Simulation summary

SrPd₂Ge₂ (I4/mmm, tetragonal), point defect Au_Pd, site fraction 1/10 by DFT (PBEsol) -> mean density of states in a window of roughly ±0.4 eV centred on EF 0.519 states/eV per atom
(11-20)-oriented TiAs surface (P6₃/mmc, hexagonal), slab thickness = 3.6 Å by DFT (r2SCAN) -> mean density of states in a window of roughly ±0.4 eV centred on EF 0.608 states/eV per atom
BaPbSO6 (F-43m), neutral S vacancy, 36-atom cell by AM05 (remark: doubtful: the average over energy may be far from the value at the Fermi level itself, and can even change the other way) -> mean density of states in a window of roughly ±0.4 eV centred on EF 0.716 states/eV per atom
HfVN₂ (P3m1, trigonal), (0001) biaxial strain, ε∥ = +2.4% by WC -> mean density of states in a window of roughly ±0.4 eV centred on EF 0.554 states/eV per atom
MnCoSn₂ (Fm-3m, cubic), point defect Pb_Sn, dopant: Pb, 25% by DFT (LDA) (remark: not the ground state) -> mean density of states in a window of roughly ±0.4 eV centred on EF 1.160 states/eV per atom, spin polarization P close to the Fermi level -39.86 %, net μ_spin per cell 5.672 μ_B, maximum site-projected spin moment 2.375 μ_B
TiTaSi₄ (F222, orthorhombic), neutral point defect V_Ti, calculated in a cell of 48 atoms by DFT (r2SCAN) -> mean density of states in a window of roughly ±0.4 eV centred on EF 0.279 states/eV per atom
Zr₂CS MAX phase, neutral point defect Sᵢ, calculated in a cell of 32 atoms by DFT (LDA) -> mean density of states in a window of roughly ±0.4 eV centred on EF 0.258 states/eV per atom
ordered TiGa₀.₂₅Al₀.₇₅ (Cmmm, orthorhombic), neutral point defect V_Al (next to 3 Al, 1 Ga and 8 Ti), calculated in a cell of 32 atoms by rSCAN -> mean density of states in a window of roughly ±0.4 eV centred on EF 0.792 states/eV per atom
HfNbCN (R3m, rhombohedral), point defect S_N, site fraction 1/7 by DFT (PBEsol) -> mean density of states in a window of roughly ±0.4 eV centred on EF 0.327 states/eV per atom
WMoCuAl₅ (P4/mmm, tetragonal) by optB88-vdW -> mean density of states in a window of roughly ±0.4 eV centred on EF 0.176 states/eV per atom
Ru₂CoNiAl₄ (Cmmm, orthorhombic) by DFT (PBEsol) -> mean density of states in a window of roughly ±0.4 eV centred on EF 0.510 states/eV per atom, Voigt–Reuss–Hill shear modulus 113.0 GPa, VRH-averaged elastic modulus E 284.7 GPa, Poisson's ratio (Hill) 0.260
NbW₂MoS₈ (P-6m2, hexagonal), neutral point defect V_S (site 2 of 4), calculated in a cell of 36 atoms by PBE+D3(BJ) -> mean density of states in a window of roughly ±0.4 eV centred on EF 0.213 states/eV per atom
Pt₃Zn₃Al₂ (Pm, monoclinic), point defect Pb_Al (12-fold site), site fraction 1/8 by DFT (PBEsol) -> mean density of states in a window of roughly ±0.4 eV centred on EF 0.296 states/eV per atom
TiSTe (P3m1, trigonal), neutral point defect Te_Ti, calculated in a cell of 27 atoms by PBE+D3(BJ) -> mean density of states in a window of roughly ±0.4 eV centred on EF 0.447 states/eV per atom
SnSi₂Ge₃ (P3m1, trigonal) by LDA+SOC -> mean density of states in a window of roughly ±0.4 eV centred on EF 0.098 states/eV per atom
cubic double perovskite Ba₂CaOsO₆ by DFT (LDA) (remark: doubtful) -> mean density of states in a window of roughly ±0.4 eV centred on EF 0.537 states/eV per atom